| Crystal | Case | Theory | Remark | Result |
|---|---|---|---|---|
| bond-switching model of amorphous SiO2 at normal density | one CO molecule, guest stationary in the most stable position of one cell, its centre 3.03 Å from the nearest atom of the empty glass, nearest guest–host pair O–O at 2.96 Å | r²SCAN+rVV10 | the glass is a bond-switching model | ω_harm of the guest (highest mode, fixed host) 2170 cm^-1; guest harm. vib. freq. (2nd highest, glass fixed) 170 cm^-1; 3rd highest harmonic frequency of the guest (host atoms fixed) 130 cm^-1; 4th highest harmonic frequency of the guest (host atoms fixed) 120 cm^-1; 5th highest harmonic frequency of the guest (host atoms fixed) 80 cm^-1; 6th highest harmonic frequency of the guest (host atoms fixed) 60 cm^-1 |
| organosilicate glass (SiCOH) with two methyl groups to three Si (modelled as Si27C18O45H54) | one N2 molecule, at one cell's bottleneck, centred 1.9 Å from the nearest atom of the undisturbed glass, closest contact N to H 2.29 Å, at the transition state | r²SCAN+rVV10 | the glass is a bond-switching model | ω_harm of the guest (highest mode, fixed host) 2490 cm^-1; guest harm. vib. freq. (2nd highest, glass fixed) 200 cm^-1; 3rd highest harmonic frequency of the guest (host atoms fixed) 180 cm^-1; 4th highest harmonic frequency of the guest (host atoms fixed) 140 cm^-1; 5th highest harmonic frequency of the guest (host atoms fixed) 130 cm^-1 |
| amorphous SiOCN with 11% H (modelled as Si40O40N18C10H14) | one CH4 molecule, at one cell's bottleneck, in a ring of 7 Si, 2 N and 5 O atoms, centred 1.83 Å from the nearest atom of the undisturbed glass, closest contact H to O 1.96 Å, at the transition state | r²SCAN+rVV10 | the glass is a bond-switching model | ω_harm of the guest (highest mode, fixed host) 3300 cm^-1; guest harm. vib. freq. (2nd highest, glass fixed) 3210 cm^-1; 3rd highest harmonic frequency of the guest (host atoms fixed) 3200 cm^-1; 4th highest harmonic frequency of the guest (host atoms fixed) 3070 cm^-1; 5th highest harmonic frequency of the guest (host atoms fixed) 1600 cm^-1; 6th highest harmonic frequency of the guest (host atoms fixed) 1570 cm^-1 |